Computed values

amorphous In-Ga-Zn-O (In:Ga:Zn = 5:1:6), O atom (neighbours Zn at 2.15 Å (which has 4 O), In at 2.15 Å (6 O), In at 2.17 Å (5 O), In at 2.31 Å (3 O), Zn at 2.39 Å (5 O); 4.4 Å from the defect) at an O vacancy holding one H (charge 0; as H on metal; the missing O was bonded to 1 In, 1 Ga and 1 Zn; nearest metals Ga at 2.0 Å, In at 2.1 Å, Zn at 2.5 Å, Zn at 3.3 Å and Zn at 3.7 Å) by LAK on r²SCAN geometries (remark: a learned potential made the glass; it may ionize in a larger cell; this form is never the stable one in HSE06) → spin-up minus spin-down s-electron count in the atomic PAW sphere 0.005 electrons, p spin population ρp inside the atom's PAW sphere 0.060 electrons
amorphous Ga-Zn oxide (Ga:Zn = 1:1), O atom (neighbours Ga at 1.84 Å (which has 4 O), Ga at 1.85 Å (3 O), Ga at 1.89 Å (5 O); 3.17 Å from the defect) at an O vacancy holding one H (charge 0; as H on metal; the missing O was bonded to 2 Ga and 1 Zn; nearest metals Ga at 1.7 Å, Ga at 1.9 Å, Zn at 2.3 Å, Zn at 3.0 Å and Zn at 3.3 Å) by HSE06 on r²SCAN geometries (remark: a learned potential made the glass; it may ionize in a larger cell; this form is never the stable one in HSE06) → spin-up minus spin-down s-electron count in the atomic PAW sphere 0.011 electrons, p spin population ρp inside the atom's PAW sphere 0.039 electrons
amorphous In-Ga-Zn-O (In:Ga:Zn = 2:3:1), In atom (neighbours O at 2.08, 2.17, 2.19, 2.27 and 2.47 Å; nearest metal Ga at 2.97 Å; 1.94 Å from the defect) at an O vacancy with one H 2.3 Å away (charge 0; as H on metal; the missing O was bonded to 2 In and 1 Ga; the metals nearest to the vacant site are Ga at 1.6 Å, In at 1.9 Å, In at 3.3 Å, In at 3.4 Å and Ga at 3.6 Å) by DFT-r2SCAN (remark: a learned potential made the glass; this form is never the stable one in HSE06) → spin-up minus spin-down s-electron count in the atomic PAW sphere 0.063 electrons, p spin population ρp inside the atom's PAW sphere 0.058 electrons, d-orbital spin population in the atom's PAW sphere 0.015 electrons
amorphous Ga-Zn oxide (Ga:Zn = 5:1), H atom (no metal; nearest O at 2.31 and 2.46 Å) with the most spin in its sphere at an O vacancy with two H 3.8 and 4.0 Å away (charge +1; as unbonded H and H on metal; the missing O was bonded to 3 Ga; the metals nearest to the vacant site are Ga at 1.7 Å, Ga at 2.1 Å, Ga at 2.5 Å, Ga at 3.0 Å and Ga at 3.4 Å) by HSE06 on r²SCAN geometries (remark: a learned potential made the glass; this form is never the stable one in HSE06) → spin-up minus spin-down s-electron count in the atomic PAW sphere 0.342 electrons
amorphous In-Ga-Zn oxide (In:Ga:Zn = 1:1:4), O atom (neighbours Zn at 1.96 Å (which has 4 O), In at 2.06 Å (3 O), In at 2.06 Å (4 O); 4.24 Å from the defect) at an O vacancy holding one H (charge 0; as H on metal; the missing O was bonded to 1 Ga and 2 Zn; nearest metals Ga at 1.9 Å, Zn at 2.0 Å, Zn at 2.3 Å, In at 2.8 Å and Zn at 3.5 Å) by LAK on r²SCAN geometries (remark: a learned potential made the glass; it may ionize in a larger cell; this form is never the stable one in HSE06) → spin-up minus spin-down s-electron count in the atomic PAW sphere 0.007 electrons, p spin population ρp inside the atom's PAW sphere 0.098 electrons
melt-quenched amorphous InGaZnO₄ (quench rate 3 K/ps), In atom (neighbours O at 2.07, 2.16, 2.23 and 2.24 Å; nearest metal In at 3.17 Å; 1.92 Å from the defect) with the most spin in its sphere at an O vacancy holding one H (charge 0; as H on metal; the missing O was bonded to 2 In and 1 Zn; nearest metals In at 1.9 Å, In at 2.1 Å, Zn at 2.1 Å, Ga at 3.3 Å and Zn at 3.4 Å) by LAK on r²SCAN geometries (remark: a learned potential made the glass; it may ionize in a larger cell; this form is never the stable one in HSE06) → spin-up minus spin-down s-electron count in the atomic PAW sphere 0.120 electrons, p spin population ρp inside the atom's PAW sphere 0.057 electrons, d-orbital spin population in the atom's PAW sphere 0.001 electrons
a-In-Ga-O (cation ratio In:Ga = 1:1), O atom (neighbours Ga at 1.85 Å (which has 4 O), Ga at 1.89 Å (4 O), In at 2.15 Å (3 O); 3.87 Å from the defect) at an O vacancy holding one H (charge 0; as H on metal; the missing O was bonded to 3 In and 1 Ga; nearest metals Ga at 2.1 Å, In at 2.5 Å, In at 2.7 Å, In at 3.2 Å and In at 3.2 Å) by DFT-r2SCAN (remark: a learned potential made the glass; this form is never the stable one in HSE06) → spin-up minus spin-down s-electron count in the atomic PAW sphere 0.006 electrons, p spin population ρp inside the atom's PAW sphere 0.048 electrons
amorphous In-Ga-Zn oxide (In:Ga:Zn = 2:1:2), In atom (neighbours O at 2.10, 2.14 and 2.17 Å; nearest metal Ga at 2.96 Å; 1.73 Å from the defect) with the most spin in its sphere at an O vacancy holding one H (charge 0; as H on metal; the missing O was bonded to 2 In and 1 Ga; nearest metals Ga at 1.6 Å, In at 1.7 Å, Ga at 3.3 Å, In at 3.4 Å and Zn at 3.5 Å) by DFT-r2SCAN (remark: a learned potential made the glass; it may ionize in a larger cell; this form is never the stable one in HSE06) → spin-up minus spin-down s-electron count in the atomic PAW sphere 0.191 electrons, p spin population ρp inside the atom's PAW sphere 0.090 electrons, d-orbital spin population in the atom's PAW sphere -0.002 electrons